When Fm-3m Co(100) on F-43m GaAs(100) is calculated with r²SCAN+rVV10 with HSE06 band edges (remark: this method failed a lab check: a barrier's change between two metals on one substrate), the electron injection barrier is 1.06 eV and the hole injection barrier is 0.25 eV. As measured, Co on GaAs has a Schottky barrier for electrons of 0.76 eV ((001) face, Co thermally evaporated, I/V curves) and a Schottky barrier for holes of 0.61 eV (single crystal, (100) face, p-type, I-V).

We ran r²SCAN+rVV10 with dielectric-dependent hybrid r²SCAN band edges on the P-4m2 AlInAs₂ (112) [zincblende (110)]/I-42d CdGeAs₂ (110) heterointerface, fit 3 (remark: not checked against measurements) and found that its valence band offset (AlInAs₂ relative to CdGeAs₂) is -0.26 eV and its conduction band offset (AlInAs₂ relative to CdGeAs₂) is 0.88 eV.